{"formula": "H_i near the a-HfO2/a-SiO2 interface", "case": "distance to interface 2 = 0.7 Å, in a-SiO2, CN(O) = 1 at q = +1, CN(Hf) = 1 at q = -1", "xc": "r2SCAN meta-GGA", "remark": "one site in one model; a metastable level in HSE06; the H stays a proton, with its electrons on the stack's own atoms; its depth differs with its charge; the same calculation in HSE06 missed its lab check", "E(+1/0) − E_V, with E_V of amorphous HfO2 [eV]": 4.42, "E(0/-1) − E_V, with E_V of amorphous HfO2 [eV]": 1.43}
{"formula": "near-interfacial V_O in an amorphous HfO2/Al2O3 bilayer, both layers amorphous", "case": "d = 1.9 Å from interface 2 into a-Al2O3, first shell 3 Al / 1 Hf", "xc": "HSE06 hybrid DFT", "remark": "one site in one model; a metastable level; a nearby site is lower; a lower state of another sort isn't counted; not converged with the cell's size; a lower structure may be missing; this method missed its lab check", "E(+2/+1) − E_V, with E_V of amorphous HfO2 [eV]": 4.47, "E_c − E(+2/+1), amorphous HfO2 [eV]": 1.08, "E(+2/+1) − E_V, with E_V of amorphous Al2O3 [eV]": 4.30, "E_c − E(+2/+1), amorphous Al2O3 [eV]": 1.13}